Calculated properties

Crystal; Symmetry; Functional; Result
KHgF2; Pm; DFT (r2SCAN); "distance between the nearest mercury and fluorine atoms 2.11 angstrom; distance between the nearest potassium and fluorine atoms 2.55 angstrom"
Zn5Al3; R-3m; DFT (r2SCAN); "intraband plasma frequency 10.27 eV; rms Fermi velocity ⟨v_F²⟩^(1/2) 15.0 ×10⁵ m/s; ρλ 7.18 ×10⁻¹⁶ Ω m²; plasma frequency along the direction where it is lowest 9.36 eV; plasma frequency along the direction where it is highest 10.70 eV; ρλ product along the best axis 6.71 ×10⁻¹⁶ Ω m²"
C10H8Br2Cl2CuN2; P21/c; r2SCAN+rVV10; "energy above hull (E_hull) 294 meV/atom; crystal binding energy relative to isolated atoms 4.70 eV per atom; D_calc 2.41 g/cm3"
C22H34CoN2O20Zn; P-1; r2SCAN+U+rVV10; ΔHf -0.7 eV per atom